Crystal	Case	Theory	Remark	Result
an isolated pair of neutral Rb and Tl atoms	lowest electronic state found, relative to the separate atoms	scalar-relativistic LDA	not checked against measurements	interatomic potential energy U(r) at r = 0.8 Å 681.1 eV; interatomic potential energy U(r) at r = 0.9 Å 420.5 eV; interatomic potential energy U(r) at r = 1 Å 265.5 eV
an isolated pair of neutral Si and Sb atoms	lowest electronic state found, relative to the separate atoms	scalar-relativistic r2SCAN	not checked against measurements	interatomic potential energy U(r) at r = 0.7 Å 484.0 eV; interatomic potential energy U(r) at r = 0.8 Å 294.2 eV; interatomic potential energy U(r) at r = 0.9 Å 182.1 eV; interatomic potential energy U(r) at r = 1 Å 116.4 eV; interatomic potential energy U(r) at r = 1.1 Å 76.58 eV; interatomic potential energy U(r) at r = 1.2 Å 51.22 eV
Mn + Te system (two neutral atoms in free space)	most stable electronic state found, E = 0 for the dissociated atoms	scalar-relativistic CCSD(T)	not checked against measurements	interatomic potential energy U(r) at r = 1.3 Å 47.60 eV; interatomic potential energy U(r) at r = 1.5 Å 20.16 eV; interatomic potential energy U(r) at r = 1.6 Å 12.57 eV; interatomic potential energy U(r) at r = 1.8 Å 3.905 eV; interatomic potential energy U(r) at r = 2 Å 0.081 eV; interatomic potential energy U(r) at r = 2.2 Å -1.394 eV
an isolated pair of neutral Si and Co atoms	lowest electronic state found, relative to the separate atoms	scalar-relativistic r2SCAN	not checked against measurements; r2SCAN's free Co atom has a configuration that isn't the lowest in CCSD(T)	interatomic potential energy U(r) at r = 0.8 Å 150.8 eV; interatomic potential energy U(r) at r = 0.9 Å 87.96 eV; interatomic potential energy U(r) at r = 1 Å 51.86 eV; interatomic potential energy U(r) at r = 1.1 Å 31.20 eV; interatomic potential energy U(r) at r = 1.2 Å 18.68 eV; interatomic potential energy U(r) at r = 1.3 Å 10.88 eV
an isolated pair of neutral H and Ga atoms	lowest electronic state found, relative to the separate atoms	scalar-relativistic ωB97M-V	not checked against measurements	interatomic potential energy U(r) at r = 0.05 Å 6095.4 eV; interatomic potential energy U(r) at r = 0.07 Å 3831.3 eV; interatomic potential energy U(r) at r = 0.1 Å 2254.3 eV; interatomic potential energy U(r) at r = 0.125 Å 1580.9 eV; interatomic potential energy U(r) at r = 0.15 Å 1160.1 eV; interatomic potential energy U(r) at r = 0.2 Å 672.8 eV
He + Kr system (two neutral atoms in free space)	most stable electronic state found, E = 0 for the dissociated atoms	scalar-relativistic MP2	the same calculation in r2SCAN missed its lab check on noble gases' repulsion below 80 eV	interatomic potential energy U(r) at r = 0.07 Å 8677.5 eV; interatomic potential energy U(r) at r = 0.1 Å 5087.3 eV; interatomic potential energy U(r) at r = 0.125 Å 3542.4 eV; interatomic potential energy U(r) at r = 0.15 Å 2573.1 eV; interatomic potential energy U(r) at r = 0.2 Å 1476.7 eV; interatomic potential energy U(r) at r = 0.25 Å 927.6 eV
Co + Ba system (two neutral atoms in free space)	most stable electronic state found, E = 0 for the dissociated atoms	scalar-relativistic r2SCAN	not checked against measurements	interatomic potential energy U(r) at r = 0.3 Å 9135.0 eV; interatomic potential energy U(r) at r = 0.35 Å 6132.4 eV; interatomic potential energy U(r) at r = 0.4 Å 4299.9 eV; interatomic potential energy U(r) at r = 0.45 Å 3042.4 eV; interatomic potential energy U(r) at r = 0.5 Å 2166.3 eV; interatomic potential energy U(r) at r = 0.6 Å 1174.0 eV
Li + Be system (two neutral atoms in free space)	most stable electronic state found, E = 0 for the dissociated atoms	scalar-relativistic CCSD(T)	not checked against measurements	interatomic potential energy U(r) at r = 0.05 Å 2667.6 eV; interatomic potential energy U(r) at r = 0.07 Å 1734.1 eV; interatomic potential energy U(r) at r = 0.1 Å 1069.9 eV; interatomic potential energy U(r) at r = 0.125 Å 779.1 eV; interatomic potential energy U(r) at r = 0.15 Å 596.1 eV; interatomic potential energy U(r) at r = 0.2 Å 382.3 eV
C + Kr system (two neutral atoms in free space)	most stable electronic state found, E = 0 for the dissociated atoms	scalar-relativistic MP2	not checked against measurements	interatomic potential energy U(r) at r = 0.4 Å 910.4 eV; interatomic potential energy U(r) at r = 0.45 Å 659.0 eV; interatomic potential energy U(r) at r = 0.5 Å 489.0 eV; interatomic potential energy U(r) at r = 0.6 Å 288.5 eV; interatomic potential energy U(r) at r = 0.7 Å 180.6 eV; interatomic potential energy U(r) at r = 0.8 Å 114.4 eV
Nb + W system (two neutral atoms in free space)	most stable electronic state found, E = 0 for the dissociated atoms	scalar-relativistic MP2	not checked against measurements; lacks spin-orbit coupling, which matters here	interatomic potential energy U(r) at r = 1.1 Å 124.2 eV; interatomic potential energy U(r) at r = 1.2 Å 71.86 eV; interatomic potential energy U(r) at r = 1.3 Å 39.44 eV
an isolated pair of neutral Zn and Os atoms	lowest electronic state found, relative to the separate atoms	scalar-relativistic CCSD(T)	not checked against measurements	interatomic potential energy U(r) at r = 0.9 Å 269.6 eV
Mg + Hf system (two neutral atoms in free space)	most stable electronic state found, E = 0 for the dissociated atoms	scalar-relativistic MP2	not checked against measurements; lacks spin-orbit coupling, which matters here	interatomic potential energy U(r) at r = 1.5 Å 15.65 eV; interatomic potential energy U(r) at r = 1.6 Å 11.22 eV; interatomic potential energy U(r) at r = 1.8 Å 6.247 eV; interatomic potential energy U(r) at r = 2 Å 3.643 eV; interatomic potential energy U(r) at r = 2.2 Å 2.007 eV; interatomic potential energy U(r) at r = 2.8 Å 0.058 eV
Ca + Nb system (two neutral atoms in free space)	most stable electronic state found, E = 0 for the dissociated atoms	scalar-relativistic PBE0	not checked against measurements	interatomic potential energy U(r) at r = 0.25 Å 8719.9 eV; interatomic potential energy U(r) at r = 0.3 Å 5764.8 eV; interatomic potential energy U(r) at r = 0.35 Å 3996.0 eV; interatomic potential energy U(r) at r = 0.4 Å 2757.6 eV; interatomic potential energy U(r) at r = 0.45 Å 1969.1 eV; interatomic potential energy U(r) at r = 0.5 Å 1452.8 eV
an isolated pair of neutral Ar and As atoms	lowest electronic state found, relative to the separate atoms	scalar-relativistic Hartree-Fock	not checked against measurements	interatomic potential energy U(r) at r = 0.2 Å 11031.6 eV; interatomic potential energy U(r) at r = 0.25 Å 6755.1 eV; interatomic potential energy U(r) at r = 0.3 Å 4374.1 eV; interatomic potential energy U(r) at r = 0.35 Å 2989.6 eV; interatomic potential energy U(r) at r = 0.4 Å 2143.3 eV; interatomic potential energy U(r) at r = 0.45 Å 1584.3 eV
N + Xe system (two neutral atoms in free space)	most stable electronic state found, E = 0 for the dissociated atoms	scalar-relativistic LDA	not checked against measurements	interatomic potential energy U(r) at r = 3 Å -0.085 eV; interatomic potential energy U(r) at r = 3.25 Å -0.081 eV
F + Pt system (two neutral atoms in free space)	most stable electronic state found, E = 0 for the dissociated atoms	scalar-relativistic MP2	not checked against measurements	interatomic potential energy U(r) at r = 0.25 Å 6743.0 eV; interatomic potential energy U(r) at r = 0.3 Å 4334.1 eV; interatomic potential energy U(r) at r = 0.35 Å 2892.8 eV; interatomic potential energy U(r) at r = 0.4 Å 2009.6 eV; interatomic potential energy U(r) at r = 0.45 Å 1438.4 eV; interatomic potential energy U(r) at r = 0.5 Å 1046.4 eV
H + I system (two neutral atoms in free space)	most stable electronic state found, E = 0 for the dissociated atoms	scalar-relativistic ωB97M-V	not checked against measurements	interatomic potential energy U(r) at r = 1.2 Å -0.036 eV; interatomic potential energy U(r) at r = 1.3 Å -1.799 eV
an isolated pair of neutral Si and La atoms	lowest electronic state found, relative to the separate atoms	scalar-relativistic MP2	not checked against measurements	interatomic potential energy U(r) at r = 1.2 Å 71.72 eV; interatomic potential energy U(r) at r = 1.3 Å 48.13 eV; interatomic potential energy U(r) at r = 1.4 Å 31.69 eV; interatomic potential energy U(r) at r = 2 Å -0.458 eV; interatomic potential energy U(r) at r = 2.2 Å -2.210 eV
Ga + Ir system (two neutral atoms in free space)	most stable electronic state found, E = 0 for the dissociated atoms	scalar-relativistic PBE0	not checked against measurements; lacks spin-orbit coupling, which matters here	interatomic potential energy U(r) at r = 1.6 Å 8.364 eV; interatomic potential energy U(r) at r = 1.8 Å 0.655 eV; interatomic potential energy U(r) at r = 2 Å -2.193 eV; interatomic potential energy U(r) at r = 2.2 Å -2.986 eV
Mn + Hg system (two neutral atoms in free space)	most stable electronic state found, E = 0 for the dissociated atoms	scalar-relativistic CCSD(T)	not checked against measurements	interatomic potential energy U(r) at r = 2 Å 3.940 eV; interatomic potential energy U(r) at r = 2.2 Å 1.864 eV; interatomic potential energy U(r) at r = 2.4 Å 0.866 eV; interatomic potential energy U(r) at r = 2.6 Å 0.388 eV; interatomic potential energy U(r) at r = 2.8 Å 0.166 eV
Ne + Os system (two neutral atoms in free space)	most stable electronic state found, E = 0 for the dissociated atoms	scalar-relativistic PBE0	not checked against measurements	interatomic potential energy U(r) at r = 0.25 Å 7264.4 eV; interatomic potential energy U(r) at r = 0.3 Å 4651.3 eV; interatomic potential energy U(r) at r = 0.35 Å 3097.0 eV; interatomic potential energy U(r) at r = 0.4 Å 2147.9 eV; interatomic potential energy U(r) at r = 0.45 Å 1535.1 eV; interatomic potential energy U(r) at r = 0.5 Å 1116.0 eV
an isolated pair of neutral Fe and La atoms	lowest electronic state found, relative to the separate atoms	scalar-relativistic r2SCAN	not checked against measurements	interatomic potential energy U(r) at r = 0.7 Å 659.5 eV; interatomic potential energy U(r) at r = 0.8 Å 388.0 eV; interatomic potential energy U(r) at r = 0.9 Å 226.1 eV
In + Bi system (two neutral atoms in free space)	most stable electronic state found, E = 0 for the dissociated atoms	scalar-relativistic CCSD(T)	not checked against measurements	interatomic potential energy U(r) at r = 0.9 Å 565.4 eV; interatomic potential energy U(r) at r = 1 Å 360.0 eV; interatomic potential energy U(r) at r = 1.1 Å 229.7 eV
Ni + Zn system (two neutral atoms in free space)	most stable electronic state found, E = 0 for the dissociated atoms	scalar-relativistic CCSD(T)	not checked against measurements	interatomic potential energy U(r) at r = 2.2 Å -0.265 eV
Na + Ba system (two neutral atoms in free space)	most stable electronic state found, E = 0 for the dissociated atoms	scalar-relativistic ωB97M-V	not checked against measurements	interatomic potential energy U(r) at r = 0.2 Å 10679.5 eV; interatomic potential energy U(r) at r = 0.25 Å 6584.3 eV; interatomic potential energy U(r) at r = 0.3 Å 4379.3 eV; interatomic potential energy U(r) at r = 0.35 Å 3038.0 eV; interatomic potential energy U(r) at r = 0.4 Å 2145.5 eV; interatomic potential energy U(r) at r = 0.45 Å 1552.1 eV
H + Ge system (two neutral atoms in free space)	most stable electronic state found, E = 0 for the dissociated atoms	scalar-relativistic r2SCAN	not checked against measurements	interatomic potential energy U(r) at r = 1.2 Å -1.042 eV; interatomic potential energy U(r) at r = 1.3 Å -2.053 eV
Ga + In system (two neutral atoms in free space)	most stable electronic state found, E = 0 for the dissociated atoms	scalar-relativistic r2SCAN	not checked against measurements	interatomic potential energy U(r) at r = 0.7 Å 707.2 eV; interatomic potential energy U(r) at r = 0.8 Å 436.5 eV; interatomic potential energy U(r) at r = 0.9 Å 275.9 eV; interatomic potential energy U(r) at r = 1 Å 172.1 eV; interatomic potential energy U(r) at r = 1.1 Å 107.1 eV; interatomic potential energy U(r) at r = 1.2 Å 67.25 eV
an isolated pair of neutral Se and Sb atoms	lowest electronic state found, relative to the separate atoms	scalar-relativistic Hartree-Fock	not checked against measurements	interatomic potential energy U(r) at r = 0.3 Å 10331.1 eV; interatomic potential energy U(r) at r = 0.35 Å 7013.9 eV; interatomic potential energy U(r) at r = 0.4 Å 4955.6 eV; interatomic potential energy U(r) at r = 0.45 Å 3485.7 eV; interatomic potential energy U(r) at r = 0.5 Å 2520.5 eV; interatomic potential energy U(r) at r = 0.6 Å 1429.4 eV
As + Ir system (two neutral atoms in free space)	most stable electronic state found, E = 0 for the dissociated atoms	scalar-relativistic CCSD(T)	not checked against measurements; lacks spin-orbit coupling, which matters here	interatomic potential energy U(r) at r = 1 Å 199.3 eV; interatomic potential energy U(r) at r = 1.1 Å 124.6 eV; interatomic potential energy U(r) at r = 1.2 Å 76.46 eV; interatomic potential energy U(r) at r = 1.3 Å 45.92 eV; interatomic potential energy U(r) at r = 1.4 Å 26.59 eV; interatomic potential energy U(r) at r = 1.5 Å 14.32 eV
Na + La system (two neutral atoms in free space)	most stable electronic state found, E = 0 for the dissociated atoms	scalar-relativistic PBE0	not checked against measurements	interatomic potential energy U(r) at r = 0.5 Å 1142.0 eV; interatomic potential energy U(r) at r = 0.6 Å 672.5 eV; interatomic potential energy U(r) at r = 0.7 Å 408.1 eV; interatomic potential energy U(r) at r = 0.8 Å 249.3 eV; interatomic potential energy U(r) at r = 0.9 Å 157.3 eV; interatomic potential energy U(r) at r = 1 Å 104.1 eV
Ti + Cd system (two neutral atoms in free space)	most stable electronic state found, E = 0 for the dissociated atoms	scalar-relativistic CCSD(T)	not checked against measurements	interatomic potential energy U(r) at r = 2.2 Å 1.806 eV; interatomic potential energy U(r) at r = 2.4 Å 0.975 eV; interatomic potential energy U(r) at r = 2.6 Å 0.631 eV
N + Tl system (two neutral atoms in free space)	most stable electronic state found, E = 0 for the dissociated atoms	scalar-relativistic PBE0	not checked against measurements	interatomic potential energy U(r) at r = 0.2 Å 8914.5 eV; interatomic potential energy U(r) at r = 0.25 Å 5540.4 eV; interatomic potential energy U(r) at r = 0.3 Å 3608.1 eV; interatomic potential energy U(r) at r = 0.35 Å 2430.8 eV; interatomic potential energy U(r) at r = 0.4 Å 1700.6 eV; interatomic potential energy U(r) at r = 0.45 Å 1226.6 eV